Compound & Case & Functional & Bader charge of Ta (average) [e] & Bader charge of Hf (average) [e] & Bader charge of Sr (average) [e] & Bader charge of O (average) [e] \\
\hline
polar orthorhombic (Pca21) HfO$_{2}$ with Sr on 6.25% of the cation sites and Ta on 12.5% of the cation sites & stress-free, one quasi-random Hf26Ta4Sr2O64 cell & r2SCAN+rVV10 & 3.03 & 2.73 & 1.59 & -1.35 \\